formula	symmetry	system	functional	remark	surface formation energy [J/m^2]
zirconium tungsten carbide ZrWC<sub>2</sub>	P-6m2, hexagonal	(11-20) surface plane, d<sub>slab</sub> = 6.2 Å	r2SCAN+SOC	doubtful: it includes the strain energy of another functional's geometry	3.31